Calculated properties

- CaOCl, neutral Cl vacancy in a sheet, 24-atom cell, from the pure elements: hybrid DFT (HSE06) defect formation enthalpy ΔH_f 2.68 eV